Relaxed structures from a DFT study of these cases:
- N on O's site with added F near the interface of amorphous SiO2 on amorphous InGaZnO4
- N on O's site near the interface of amorphous SiO2 on amorphous InGaZnO4

They can include metastable forms and reference structures, such as a clean host or a free molecule. Learned potentials proposed many of the starting structures, and made any amorphous part.

A periodic cell (FGa20In20NO149Si35Zn20, charge +4), relaxed in r2SCAN:
246
Lattice="11 0 0 0 11 0 0 0 26.3236" pbc="T T T"
Si 9.331 10.097 0.099
O 4.751 10.273 0.148
O 7.645 9.978 0.166
O 6.771 1.907 0.418
O 9.769 0.561 0.523
O 1.584 7.479 0.502
Zn 8.87 2.177 0.613
O 4.696 3.75 0.592
Zn 0.481 5.804 0.563
Ga 6.313 0.171 0.718
O 2.207 2.505 0.741
O 2.081 10.395 0.816
In 5.44 5.809 0.877
O 9.563 6.03 0.971
O 6.626 7.517 1.17
O 10.025 9.055 1.166
Ga 0.984 8.764 1.835
In 8.626 7.587 1.851
Zn 3.078 3.877 1.951
In 1.952 1.006 2.188
O 9.127 3.233 2.208
O 1.129 4.746 2.177
O 6.126 10.822 2.502
Zn 4.689 9.396 2.595
O 4.376 5.426 2.668
O 2.825 8.469 2.788
Ga 10.789 3.615 2.855
O 0.068 7.506 3.051
O 6.104 2.861 3.212
O 0.801 10.241 3.17
O 3.573 10.954 3.307
O 0.537 2.025 3.353
Zn 7.94 2.456 3.465
O 3.239 2.567 3.467
Zn 3.776 7.019 3.702
O 8.233 8.552 3.667
Ga 5.627 4.543 3.758
Zn 0.907 5.94 3.832
Zn 7.475 10.291 3.831
O 7.091 5.657 3.903
In 5.094 1.224 3.993
Ga 2.349 9.813 4.104
O 8.629 0.824 4.25
O 5.232 8.268 4.24
O 10.466 4.53 4.505
In 10.732 0.601 4.663
In 10.061 8.2 4.734
O 2.501 6.187 4.915
Zn 6.926 7.431 4.858
Ga 2.647 2.223 5.18
In 8.499 4.928 5.297
O 6.26 10.919 5.284
O 1.821 0.596 5.448
O 4.859 4.615 5.44
O 7.388 3.166 5.665
O 2.757 9.041 5.686
O 8.703 6.937 5.825
O 10.541 9.861 5.794
Zn 5.101 9.348 5.933
O 4.354 1.909 5.967
O 0.285 7.011 6.066
Ga 3.235 5.012 6.221
In 7.971 1.177 6.35
O 10.176 1.861 6.32
O 1.97 3.587 6.296
Zn 10.953 3.645 6.273
Ga 2 7.537 6.452
Ga 5.693 3.496 6.707
O 6.285 7.97 6.904
O 9.481 4.759 7.311
In 2.097 10.5 7.257
O 3.249 6.457 7.389
Ga 10.034 6.637 7.412
O 4.344 10.135 7.568
O 8.161 10.525 7.638
Ga 4.637 0.945 7.705
O 6.245 1.855 7.66
Zn 10.053 9.815 7.666
O 6.569 4.912 7.75
O 4.125 3.958 7.919
Zn 5.294 6.637 8.001
Ga 7.547 8.792 7.986
O 1.616 8.625 8.094
O 2.868 1.251 8.314
Zn 10.469 1.637 8.297
O 9.263 8.085 8.287
Ga 2.582 3.057 8.418
Ga 8.002 3.965 8.436
O 8.621 2.209 8.496
O 0.391 10.968 8.481
O 0.745 3.17 8.736
O 0.464 6.182 8.682
Ga 6.981 1.433 9.412
In 2.291 7.121 9.385
O 4.402 7.621 9.498
Ga 0.223 4.667 9.586
O 5.152 0.687 9.698
O 6.89 8.983 9.717
Zn 5.056 4.107 9.838
In 4.833 9.598 9.791
O 9.251 4.814 9.871
O 6.84 3.267 10.034
Zn 0.875 9.721 10.022
O 3.305 3.121 10.271
O 3.172 5.739 10.667
O 5.961 5.78 10.716
O 2.836 10.113 10.676
In 3.074 1.142 10.796
O 10.228 10.382 10.831
O 7.65 0.65 10.946
N 9.014 4.974 11.074
O 1.298 8.101 11.12
In 8.313 9.617 11.085
O 0.609 4.949 11.343
Ga 4.538 6.732 11.389
O 9.581 2.561 11.492
Zn 2.457 4.227 11.614
Ga 7.446 5.984 11.644
Ga 10.47 0.937 11.826
O 1.181 1.646 11.832
O 8.691 7.283 11.793
In 7.573 2.498 12.012
O 4.702 8.501 12.054
In 0.236 6.88 12.425
O 5.598 2.608 12.586
Zn 10.481 3.901 12.575
In 2.658 9.074 12.735
O 3.496 0.994 12.891
F 7.314 4.695 13.006
O 7.575 9.454 13.056
O 4.423 5.664 13.154
O 9.823 0.083 13.398
Si 4.929 1.413 13.536
O 2.33 4.175 13.536
O 2.12 6.938 13.476
O 5.856 0.092 13.592
O 10.42 8.442 13.621
Ga 5.707 9.11 13.574
O 10.172 5.538 13.653
Zn 8.544 7.901 13.748
O 1.304 10.324 13.74
In 1.794 1.902 13.913
Si 2.974 5.642 13.968
Zn 7.806 0.152 14.082
O 8.114 2.094 14.106
O 10.771 2.683 14.052
Si 10.777 9.948 14.119
In 5.439 4.082 14.292
O 6.513 7.524 14.289
O 4.023 9.201 14.515
O 4.679 2.258 14.878
Si 9.432 2.562 14.983
Si 9.74 5.473 15.226
O 8.59 6.649 15.413
O 9.094 4.039 15.547
O 3.391 5.627 15.532
O 6.395 5.152 15.642
Si 6.914 6.639 15.612
O 10.301 10.018 15.68
O 1.995 2.017 15.905
O 0.016 5.741 16.147
Si 4 9.681 16.094
O 9.749 1.552 16.193
O 5.368 10.535 16.25
O 7.856 10.833 16.349
O 2.7 10.55 16.451
Si 9.478 0.024 16.645
O 4.376 3.759 17.034
O 6.532 7.416 16.96
Si 2.394 1.019 17.102
Si 3.523 5.118 17.085
O 4.122 8.459 17.12
Si 6.469 0.186 17.219
O 6.237 1.781 17.342
O 2.027 4.913 17.658
Si 0.529 5.534 17.669
Si 4.91 2.533 17.937
Si 5.191 7.51 17.883
O 3.699 1.457 17.966
O 4.395 6.116 18.008
O 1.163 0.948 18.136
O 9.832 10.781 18.181
O 0.566 7.016 18.307
O 10.515 4.574 18.486
O 6.49 10.532 18.69
Si 10.849 0.735 19.04
O 10.016 2.097 19.281
O 5.743 8.088 19.293
O 5.319 3.091 19.398
O 2.609 8.101 19.625
Si 10.303 3.604 19.769
Si 1.155 7.394 19.754
Si 5.877 9.611 19.879
O 4.351 9.981 20.291
O 0.28 0.059 20.425
O 3.113 4.031 20.411
O 0.17 8.427 20.51
O 1.323 6.039 20.607
O 0.641 3.523 20.657
Si 4.693 3.872 20.659
O 9.1 4.154 20.729
O 5.262 5.383 20.844
Si 3.344 8.852 20.868
Si 1.765 4.572 21.092
O 6.734 9.771 21.232
Si 0.621 9.763 21.32
O 2.193 9.63 21.699
O 4.087 7.703 21.756
O 4.961 3.04 22.018
Si 5.03 6.423 22.062
Si 8.827 3.977 22.31
O 6.506 6.954 22.428
O 7.54 3.055 22.571
O 1.933 4.66 22.695
O 10.827 9.883 22.701
O 6.062 0.843 22.822
Si 6.742 10.38 22.753
O 8.927 8.054 22.868
Si 6.1 2.437 22.983
O 10.168 3.41 23.017
O 8.567 5.413 23.109
O 8.317 10.615 23.104
Si 7.871 6.904 23.239
O 4.385 5.573 23.318
Si 9.448 9.508 23.399
O 6.063 9.399 23.83
Si 2.946 5.04 23.878
O 5.768 2.851 24.525
Si 10.62 3.415 24.57
O 2.364 6.321 24.712
O 0.786 2.336 24.833
O 3.014 3.694 24.806
O 7.588 6.966 24.854
O 9.739 9.494 24.986
O 2.863 9.076 25.071
O 3.032 0.905 25.167
O 10.93 4.919 25.168
Si 2.297 2.363 25.437
O 9.199 3.159 25.363
In 8.733 5.279 25.573
In 6.18 8.464 25.614
Si 2.776 7.554 25.675
Si 3.162 10.449 25.91
Si 5.982 3.209 26.078
O 4.333 7.264 26.149
O 6.917 4.551 26.285

A periodic cell (FGa20In20NO149Si35Zn20, charge +4), relaxed in r2SCAN:
246
Lattice="11 0 0 0 11 0 0 0 26.3236" pbc="T T T"
Si 9.305 10.091 0.109
O 4.725 10.256 0.136
O 7.62 9.969 0.168
O 6.731 1.894 0.414
O 9.738 0.554 0.548
O 1.559 7.467 0.513
Zn 8.825 2.165 0.627
O 4.66 3.754 0.588
Zn 0.459 5.789 0.564
Ga 6.279 0.157 0.715
O 2.184 2.487 0.732
O 2.059 10.378 0.813
In 5.412 5.802 0.9
O 9.54 6.012 0.977
O 6.604 7.505 1.175
O 9.998 9.038 1.168
Ga 0.954 8.746 1.844
Zn 3.036 3.865 1.948
In 8.601 7.572 1.851
In 1.907 0.99 2.178
O 9.067 3.219 2.221
O 1.093 4.726 2.172
O 6.078 10.8 2.495
Zn 4.639 9.38 2.601
O 4.326 5.416 2.678
O 2.789 8.453 2.816
Ga 10.739 3.606 2.851
O 0.04 7.484 3.058
O 6.039 2.854 3.18
O 0.762 10.227 3.155
O 0.48 2.006 3.335
O 3.53 10.934 3.305
O 3.174 2.547 3.456
Zn 7.879 2.478 3.51
Zn 3.719 6.994 3.733
O 8.202 8.566 3.653
Ga 5.577 4.527 3.768
Zn 0.873 5.909 3.841
Zn 7.433 10.296 3.827
O 7.04 5.648 3.907
In 5.043 1.217 3.98
Ga 2.295 9.818 4.125
O 5.198 8.237 4.244
O 8.581 0.82 4.253
O 10.424 4.526 4.485
In 10.684 0.59 4.653
In 10.031 8.181 4.737
Zn 6.897 7.434 4.848
O 2.454 6.15 4.952
Ga 2.586 2.203 5.173
In 8.459 4.936 5.313
O 6.21 10.904 5.264
O 1.778 0.559 5.422
O 4.808 4.583 5.446
O 7.341 3.148 5.594
O 2.71 9.014 5.697
O 8.629 6.966 5.782
O 10.559 9.84 5.772
O 4.287 1.878 5.938
Zn 5.063 9.341 5.929
O 0.245 7.03 6.102
O 10.133 1.831 6.331
O 1.894 3.549 6.302
Zn 10.892 3.639 6.286
Ga 3.194 4.961 6.27
In 7.94 1.201 6.361
Ga 1.975 7.509 6.481
Ga 5.664 3.483 6.712
O 6.262 7.96 6.878
O 9.486 4.772 7.222
In 2.048 10.47 7.249
O 3.245 6.445 7.399
Ga 10.077 6.593 7.491
O 6.174 1.827 7.614
Zn 10.023 9.8 7.623
O 4.31 10.123 7.558
O 8.15 10.5 7.568
Ga 4.553 0.944 7.678
O 6.539 4.892 7.716
O 4.014 3.915 7.898
Ga 7.538 8.78 7.944
Zn 5.345 6.581 7.999
O 1.65 8.597 8.176
O 2.786 1.234 8.281
Zn 10.389 1.638 8.331
O 9.253 8.067 8.27
Ga 2.419 3.038 8.427
O 8.527 2.233 8.482
O 0.33 10.95 8.466
Ga 7.96 4.028 8.584
O 0.511 6.1 8.708
O 0.58 3.198 8.777
Ga 6.886 1.444 9.377
In 2.374 6.972 9.405
O 4.473 7.554 9.498
Ga 10.841 4.674 9.618
O 5.103 0.66 9.683
O 9.002 5.035 9.749
O 6.914 9.009 9.68
Zn 4.881 4.134 9.848
In 4.831 9.554 9.778
O 6.643 3.239 10.005
Zn 0.918 9.609 9.95
O 3.154 3.068 10.24
O 3.452 5.58 10.658
O 6.29 5.92 10.709
O 2.856 10.071 10.679
In 3.076 1.1 10.801
O 10.341 10.343 10.849
O 7.662 0.664 10.884
Ga 8.067 6.063 10.977
In 8.399 9.607 11.009
O 1.386 8.007 11.068
O 0.433 4.939 11.357
O 9.652 2.474 11.458
Zn 2.296 4.238 11.525
Ga 4.787 6.663 11.45
O 9.02 7.459 11.63
Ga 10.571 0.892 11.857
O 1.246 1.629 11.883
In 7.578 2.51 11.931
O 4.76 8.473 12.048
N 8.192 4.603 12.3
In 0.167 6.929 12.361
Zn 10.255 3.916 12.596
In 2.702 8.997 12.708
O 5.693 2.715 12.766
O 3.568 1.048 12.868
O 7.585 9.477 12.951
O 4.509 5.7 13.199
O 9.879 0.028 13.402
F 7.502 5.032 13.434
O 2.123 6.915 13.425
O 2.395 4.18 13.465
O 5.911 0.133 13.607
Si 4.973 1.448 13.57
Zn 8.519 7.895 13.644
Ga 5.746 9.15 13.553
O 10.207 5.536 13.684
O 10.413 8.379 13.721
O 1.341 10.212 13.717
In 1.872 2.014 13.909
Si 3.012 5.651 13.912
Zn 7.88 0.153 13.983
O 10.793 2.705 14.027
O 8.179 2.072 14.086
Si 10.824 9.89 14.153
O 6.614 7.657 14.376
In 5.331 4.076 14.53
O 4.065 9.223 14.495
O 4.596 2.207 14.94
Si 9.471 2.546 14.983
Si 9.754 5.471 15.268
O 3.401 5.568 15.498
O 8.634 6.654 15.475
O 9.11 4.026 15.551
O 6.395 5.249 15.689
Si 6.972 6.718 15.671
O 10.358 10.027 15.711
O 1.959 2.05 15.913
Si 4.029 9.709 16.071
O 9.794 1.552 16.201
O 0.054 5.713 16.157
O 5.396 10.554 16.249
O 2.731 10.588 16.42
O 7.889 10.839 16.378
Si 9.509 0.025 16.658
O 4.431 3.789 17.013
O 6.573 7.471 17.029
Si 2.399 1.042 17.089
Si 3.538 5.134 17.08
O 4.134 8.483 17.099
Si 6.498 0.194 17.223
O 6.255 1.794 17.345
O 2.056 4.908 17.668
Si 0.555 5.532 17.684
Si 4.928 2.545 17.936
Si 5.194 7.548 17.892
O 3.7 1.497 17.953
O 4.399 6.148 17.988
O 1.186 0.943 18.142
O 9.854 10.784 18.198
O 0.597 7.022 18.302
O 10.534 4.586 18.503
O 6.475 10.553 18.703
Si 10.871 0.74 19.048
O 10.035 2.103 19.28
O 5.702 8.116 19.321
O 5.319 3.114 19.396
O 2.619 8.122 19.637
Si 10.305 3.608 19.778
Si 1.167 7.409 19.756
Si 5.862 9.64 19.897
O 4.341 10.012 20.331
O 0.297 0.073 20.439
O 3.103 4.028 20.408
O 0.173 8.437 20.506
O 1.333 6.05 20.605
O 0.633 3.535 20.678
Si 4.682 3.879 20.663
O 9.091 4.15 20.728
O 5.24 5.392 20.855
Si 3.342 8.867 20.892
Si 1.763 4.581 21.097
O 6.731 9.787 21.244
Si 0.617 9.768 21.329
O 2.183 9.628 21.725
O 4.077 7.712 21.779
O 4.946 3.038 22.016
Si 5.016 6.429 22.078
Si 8.811 3.976 22.309
O 6.496 6.955 22.435
O 7.521 3.058 22.566
O 1.93 4.672 22.697
O 10.809 9.884 22.702
O 6.046 0.846 22.844
Si 6.73 10.385 22.769
O 8.913 8.056 22.881
Si 6.083 2.442 22.988
O 10.144 3.398 23.023
O 8.555 5.411 23.109
O 8.303 10.62 23.123
Si 7.86 6.902 23.247
O 4.376 5.576 23.335
Si 9.434 9.511 23.409
O 6.051 9.394 23.837
Si 2.938 5.03 23.889
O 5.75 2.87 24.525
Si 10.592 3.398 24.576
O 2.347 6.296 24.738
O 0.761 2.322 24.83
O 2.997 3.67 24.795
O 7.573 6.956 24.862
O 9.729 9.501 24.995
O 2.835 9.056 25.069
O 3.004 0.886 25.156
O 10.902 4.904 25.172
Si 2.274 2.344 25.429
O 9.174 3.142 25.374
In 8.706 5.262 25.581
In 6.156 8.451 25.619
Si 2.753 7.541 25.688
Si 3.135 10.432 25.903
Si 5.952 3.207 26.084
O 4.309 7.26 26.166
O 6.894 4.542 26.309

A periodic cell (FGa20In20NO149Si35Zn20, charge +1, net moment 1 μB), relaxed in r2SCAN:
246
Lattice="11 0 0 0 11 0 0 0 26.3236" pbc="T T T"
O 4.802 10.309 0.041
Si 9.402 10.074 0.14
O 7.739 10.09 0.221
O 6.789 1.918 0.366
O 9.987 0.563 0.491
Zn 8.843 2.135 0.479
O 4.644 3.714 0.55
Zn 0.565 5.782 0.539
O 1.645 7.488 0.531
O 2.033 2.459 0.611
Ga 6.301 0.195 0.702
O 2.134 10.425 0.734
In 5.453 5.798 0.967
O 9.66 6.081 0.951
O 6.721 7.483 1.16
O 10.08 9.053 1.197
In 0.899 0.892 1.504
O 9.149 3.379 1.907
Zn 3.005 3.691 1.936
In 8.713 7.549 1.944
Ga 1.027 8.666 1.956
O 1.19 4.788 2.164
O 6.1 10.873 2.467
Ga 10.739 3.741 2.741
O 4.336 5.466 2.684
Zn 4.732 9.42 2.712
O 2.8 8.62 2.814
O 0.749 10.342 3.032
O 0.443 2.091 3.111
O 6.113 3.02 3.102
O 0.026 7.512 3.124
Zn 7.95 2.677 3.213
O 3.388 2.54 3.433
O 8.239 8.649 3.62
Zn 3.692 7.067 3.683
Zn 7.661 10.464 3.703
Ga 5.583 4.63 3.828
O 7.103 5.681 3.843
O 8.69 1.085 3.955
In 5.162 1.379 3.95
Zn 0.845 5.927 3.979
Ga 2.284 10.093 4.089
O 3.988 10.672 4.067
O 5.251 8.172 4.187
O 10.364 4.569 4.38
In 10.694 0.795 4.608
Zn 6.939 7.479 4.836
In 10.034 8.31 4.813
O 2.478 6.323 4.974
Ga 2.687 2.341 5.104
O 6.515 0.143 5.212
O 1.726 0.773 5.338
In 8.465 4.962 5.325
O 4.83 4.686 5.515
Zn 5.254 9.656 5.522
O 7.294 3.237 5.62
O 1.74 9.188 5.561
O 9.937 10.146 5.671
O 8.61 6.997 5.785
O 1.844 3.763 5.917
O 4.378 1.987 5.952
O 0.184 6.986 6.049
In 8.005 1.3 6.24
O 10.071 1.961 6.296
Zn 10.944 3.744 6.327
Ga 3.18 5.106 6.301
Ga 1.845 7.627 6.457
Ga 5.674 3.435 6.692
O 6.299 8.334 6.87
O 4.046 10.053 7.006
O 9.517 4.813 7.202
In 1.978 10.627 7.183
Ga 9.979 6.632 7.417
O 3.209 6.746 7.398
Ga 4.687 0.75 7.585
Zn 10.051 9.96 7.611
O 6.202 1.853 7.685
Zn 4.619 8.18 7.79
O 3.622 4.053 7.852
O 8.141 10.679 7.889
O 6.323 4.675 8.007
O 9.336 8.218 8.109
Ga 7.566 8.852 8.073
O 1.605 8.753 8.232
O 2.984 1.205 8.295
Zn 10.376 1.761 8.339
O 0.339 0.113 8.42
O 8.55 2.269 8.62
Ga 2.382 2.925 8.627
O 0.542 3.328 8.669
O 0.406 6.223 8.704
Ga 7.757 3.928 8.899
O 5.67 10.814 8.972
Ga 7.252 0.887 9.124
Zn 4.739 4.708 9.288
In 2.212 7.113 9.43
Ga 10.729 4.787 9.586
O 4.327 8.01 9.706
O 8.841 5.239 9.751
O 7.337 8.357 9.886
Zn 0.998 9.733 9.991
O 2.882 3.046 10.391
N 6.76 3.208 10.434
O 3.447 5.731 10.482
In 4.782 9.909 10.527
Ga 7.936 6.665 10.607
O 5.583 3.729 10.755
O 7.691 0.407 10.864
O 2.695 10.266 10.981
O 10.468 10.372 10.959
O 1.39 8.009 11.202
In 8.585 9.553 11.224
O 0.411 4.988 11.308
Ga 4.691 6.914 11.328
In 2.908 1.274 11.37
O 6.378 6.185 11.44
O 9.726 2.378 11.522
Zn 2.32 4.448 11.543
O 4.968 0.74 11.62
O 9.117 7.457 11.768
Ga 10.606 0.852 12.051
In 7.743 2.199 12.06
O 4.692 8.621 12.239
O 1.179 1.698 12.352
In 0.122 6.896 12.46
Zn 10.381 3.839 12.611
F 8.065 4.349 12.61
In 2.574 8.946 12.898
O 4.309 5.926 13.046
In 6.038 4.71 13.072
O 7.546 9.456 13.072
Si 5.084 1.248 13.189
O 5.926 2.62 13.202
O 2.337 4.297 13.518
O 9.862 10.935 13.533
O 3.546 1.461 13.567
O 2.014 6.963 13.627
O 10.177 5.481 13.704
Zn 8.492 7.859 13.745
Ga 5.705 9.178 13.764
O 10.393 8.336 13.903
O 1.329 10.17 13.948
O 5.878 0.092 13.997
Si 2.99 5.723 14.015
Zn 7.881 0.044 14.24
O 8.265 1.93 14.209
In 1.799 2.308 14.302
O 10.771 2.806 14.287
Si 10.812 9.839 14.318
O 6.527 7.72 14.552
O 3.984 9.196 14.658
O 6.337 5.115 15.041
Si 9.427 2.553 15.149
Si 9.703 5.415 15.243
O 8.55 6.577 15.436
O 3.398 5.67 15.578
Si 6.877 6.501 15.568
O 9.007 4.025 15.686
O 10.371 10.026 15.883
O 10.997 5.698 16.152
Si 3.994 9.592 16.24
O 1.992 1.993 16.25
O 9.755 1.569 16.398
O 5.373 10.409 16.474
O 7.898 10.78 16.472
O 2.736 10.46 16.73
Si 9.511 0.026 16.797
O 4.373 3.65 16.964
Si 3.523 5.021 17.063
O 6.5 6.909 17.076
O 4.177 8.273 17.14
Si 6.508 0.131 17.319
Si 2.424 0.942 17.353
O 6.242 1.726 17.365
O 2.014 4.798 17.622
Si 0.551 5.492 17.64
Si 5.192 7.308 17.941
Si 4.933 2.508 17.96
O 4.308 5.963 18.134
O 3.764 1.413 18.164
O 0.648 6.986 18.265
O 9.834 10.764 18.343
O 1.252 0.801 18.455
O 10.52 4.582 18.494
O 6.61 10.519 18.808
Si 10.847 0.704 19.211
O 5.799 8.021 19.282
O 10.042 2.097 19.352
O 5.384 3.172 19.368
O 2.667 8.108 19.596
Si 1.214 7.401 19.704
Si 10.323 3.62 19.773
Si 5.949 9.532 19.906
O 4.426 9.942 20.291
O 3.157 4.04 20.448
O 0.23 8.444 20.453
O 0.674 3.56 20.646
O 1.379 6.066 20.586
O 0.129 0.069 20.66
Si 4.742 3.88 20.658
O 9.103 4.185 20.696
Si 3.386 8.845 20.85
O 5.323 5.38 20.884
Si 1.797 4.601 21.087
O 6.775 9.658 21.283
Si 0.647 9.723 21.369
O 2.242 9.65 21.658
O 4.097 7.685 21.755
O 5.007 2.986 21.98
Si 5.051 6.42 22.092
Si 8.834 3.983 22.273
O 7.573 3.023 22.525
O 6.503 6.966 22.499
O 1.923 4.727 22.689
O 6.152 0.802 22.816
O 10.956 9.669 22.809
Si 6.849 10.34 22.77
O 10.204 3.441 22.932
O 8.944 8.012 22.894
Si 6.144 2.402 22.962
O 8.444 10.592 23.033
O 8.553 5.391 23.075
O 4.388 5.56 23.322
Si 7.887 6.869 23.282
Si 9.506 9.445 23.424
Si 2.941 5.059 23.882
O 6.222 9.397 23.903
O 5.785 2.842 24.489
Si 10.612 3.406 24.497
O 0.77 2.285 24.678
O 3.005 3.677 24.742
O 2.397 6.327 24.748
O 7.648 6.914 24.892
O 2.926 9.064 25.043
O 9.747 9.476 25.016
O 3.045 0.909 25.057
O 9.162 3.109 25.214
O 10.954 4.856 25.176
Si 2.268 2.346 25.327
In 8.763 5.213 25.676
Si 2.832 7.567 25.706
In 6.261 8.436 25.668
Si 3.213 10.472 25.847
Si 5.949 3.215 26.054
O 4.385 7.264 26.172
O 6.879 4.554 26.272

A periodic cell (FGa20In20NO149Si35Zn20, charge +4), relaxed in r2SCAN:
246
Lattice="11 0 0 0 11 0 0 0 26.3236" pbc="T T T"
O 6.908 4.516 0.004
Si 9.389 10.022 0.132
O 7.725 10.037 0.237
O 4.697 10.266 0.246
O 6.785 1.871 0.35
Zn 8.838 2.063 0.303
O 9.968 0.515 0.479
Zn 0.573 5.745 0.495
O 1.673 7.416 0.531
O 2.004 2.408 0.633
O 4.67 3.661 0.588
Ga 6.284 0.146 0.69
O 1.988 10.313 0.734
In 5.462 5.763 0.962
O 9.669 6.006 0.987
O 6.714 7.461 1.162
O 10.082 9.026 1.209
In 0.838 0.861 1.504
O 9.256 3.256 1.787
Zn 3.028 3.624 1.905
In 8.708 7.519 1.897
Ga 1.049 8.667 1.869
O 1.22 4.747 2.154
O 6.153 10.896 2.49
Zn 4.744 9.426 2.626
Ga 10.784 3.68 2.694
O 4.348 5.438 2.689
O 2.825 8.605 2.781
Zn 8.031 2.537 2.996
O 0.087 7.505 3.094
O 0.734 10.32 3.078
O 0.493 2.054 3.164
O 6.254 2.983 3.274
O 3.49 2.586 3.485
Zn 3.735 7.067 3.646
O 8.263 8.597 3.62
Zn 7.658 10.401 3.693
Ga 5.559 4.594 3.832
O 7.063 5.683 3.844
Zn 0.919 5.91 3.844
O 8.724 1.028 3.971
In 5.2 1.343 3.958
Ga 2.31 10.017 4.048
O 3.996 10.659 4.046
O 5.279 8.184 4.171
O 10.36 4.516 4.34
In 10.745 0.689 4.615
Zn 6.967 7.489 4.847
In 10.071 8.275 4.755
O 2.505 6.3 4.945
Ga 2.716 2.289 5.104
In 8.442 4.915 5.184
O 6.524 0.111 5.259
O 1.75 0.747 5.38
O 4.855 4.633 5.537
O 1.778 9.15 5.546
Zn 5.184 9.652 5.489
O 9.924 10.062 5.745
O 8.648 6.936 5.802
O 1.858 3.708 5.926
O 4.407 1.926 6.014
O 7.35 3.228 5.957
O 0.208 6.941 6
In 8.085 1.243 6.118
Zn 10.944 3.656 6.141
Ga 3.175 5.059 6.231
O 10.112 1.899 6.323
Ga 1.865 7.577 6.419
Ga 5.62 3.402 6.795
O 6.27 8.396 6.905
O 4.02 10.053 7.04
O 9.474 4.731 7.131
In 1.926 10.584 7.183
Ga 10.015 6.557 7.324
O 3.234 6.674 7.393
Ga 4.634 0.748 7.61
Zn 4.538 8.14 7.721
Zn 9.938 9.785 7.675
O 3.671 4.017 7.812
O 8.18 10.853 7.922
O 5.977 1.959 8.049
O 6.339 4.726 8.053
O 1.586 8.688 8.176
Ga 7.063 9.353 8.222
Zn 10.358 1.711 8.346
O 0.261 0.001 8.408
O 2.948 1.138 8.407
Ga 8.077 4.194 8.377
O 9.392 7.98 8.361
O 0.498 6.064 8.591
Ga 2.448 2.913 8.658
O 8.56 2.459 8.762
O 0.594 3.201 8.814
O 5.799 10.637 8.927
Zn 4.705 5.078 9.034
Ga 7.265 1.107 9.152
In 2.149 7.106 9.407
Ga 10.822 4.719 9.613
O 8.97 5.343 9.642
O 4.327 7.967 9.69
Ga 8.651 7.197 9.905
O 7.367 8.614 9.926
Zn 0.905 9.764 10.004
O 3.099 3.073 10.391
O 3.434 5.713 10.448
In 4.72 9.869 10.493
O 6.835 3.927 10.691
O 6.186 5.943 10.743
O 7.594 0.695 10.936
O 10.377 10.577 10.899
O 2.655 10.245 10.992
O 1.348 8.064 11.139
In 2.83 1.264 11.265
N 6.282 4.795 11.344
O 0.477 5.035 11.325
Ga 4.562 6.898 11.376
In 8.519 9.8 11.379
O 4.92 0.72 11.495
Zn 2.344 4.379 11.536
O 9.642 2.587 11.597
O 9.202 7.607 11.604
Ga 10.55 1.021 12.034
O 1.139 1.877 12.245
In 7.733 2.373 12.24
O 4.703 8.571 12.23
In 0.132 6.957 12.423
Zn 10.496 3.932 12.691
In 2.556 9.032 12.932
Si 5.005 1.166 13.076
O 5.778 2.613 13.073
F 7.844 4.433 13.087
O 4.4 5.851 13.061
O 7.546 9.441 13.197
O 9.757 0.007 13.444
O 3.469 1.361 13.461
O 2.348 4.305 13.513
O 2.085 6.989 13.518
Zn 8.513 7.776 13.649
O 10.155 5.584 13.704
In 5.876 4.528 13.837
O 10.383 8.407 13.825
Ga 5.713 9.094 13.79
O 1.249 10.304 13.85
O 5.833 0.068 13.901
Si 2.999 5.736 13.988
Si 10.738 9.928 14.244
O 8.167 1.995 14.333
In 1.777 2.265 14.28
O 10.732 2.764 14.275
O 6.513 7.468 14.35
Zn 7.795 0.082 14.383
O 3.999 9.157 14.664
Si 9.413 2.6 15.21
Si 9.755 5.498 15.282
O 3.482 5.688 15.517
O 8.604 6.668 15.491
O 6.369 5.159 15.64
O 9.066 4.1 15.704
Si 6.951 6.642 15.703
O 10.316 10.099 15.804
O 0.082 5.76 16.135
O 2.006 2.108 16.23
Si 3.983 9.645 16.244
O 9.74 1.605 16.434
O 5.401 10.411 16.425
O 7.884 10.807 16.497
O 2.734 10.578 16.591
Si 9.503 0.052 16.816
O 4.38 3.662 16.918
Si 3.613 5.081 17.041
O 6.545 7.423 17.032
O 4.078 8.382 17.231
Si 2.42 1.018 17.316
O 6.228 1.744 17.346
Si 6.482 0.147 17.351
O 2.112 4.938 17.616
Si 0.609 5.543 17.651
Si 4.933 2.543 17.958
O 4.509 6.013 18.018
Si 5.202 7.47 17.963
O 3.76 1.447 18.142
O 0.624 7.015 18.315
O 9.858 10.744 18.336
O 1.24 0.823 18.384
O 10.6 4.552 18.431
O 6.54 10.555 18.841
Si 10.866 0.71 19.199
O 10.044 2.094 19.314
O 5.383 3.228 19.345
O 5.763 8.072 19.359
Si 10.363 3.613 19.729
O 2.65 8.078 19.677
Si 1.176 7.405 19.774
Si 5.906 9.585 19.983
O 3.179 4.135 20.417
O 4.379 9.964 20.362
O 0.2 8.465 20.503
O 0.188 0.094 20.639
O 0.718 3.523 20.594
O 9.144 4.2 20.637
O 1.298 6.057 20.645
Si 4.756 3.934 20.651
O 5.363 5.421 20.897
Si 3.362 8.84 20.924
Si 1.795 4.593 21.088
O 6.747 9.702 21.346
Si 0.636 9.751 21.401
O 2.216 9.635 21.735
O 4.087 7.688 21.826
O 5.007 3.019 21.96
Si 5.051 6.424 22.129
Si 8.855 3.989 22.211
O 7.584 3.04 22.465
O 6.481 6.997 22.582
O 1.935 4.64 22.695
O 6.125 0.847 22.842
O 10.906 9.761 22.82
Si 6.799 10.379 22.837
Si 6.153 2.446 22.938
O 10.23 3.446 22.87
O 8.927 8.036 22.866
O 8.574 5.397 23.013
O 8.387 10.605 23.142
O 4.392 5.515 23.329
Si 7.915 6.859 23.263
Si 9.476 9.456 23.435
Si 2.953 4.99 23.881
O 6.118 9.484 23.989
Si 10.616 3.393 24.436
O 5.818 2.9 24.474
O 0.752 2.259 24.68
O 3.011 3.616 24.769
O 2.397 6.256 24.751
O 7.71 6.889 24.889
O 9.736 9.399 25.029
O 3.005 0.839 25.125
O 9.137 3.105 25.111
O 2.934 9.009 25.069
O 10.945 4.827 25.16
Si 2.246 2.295 25.337
In 6.28 8.357 25.631
In 8.779 5.183 25.664
Si 2.848 7.496 25.691
Si 3.153 10.401 25.904
Si 5.964 3.195 26.049
O 4.408 7.2 26.147
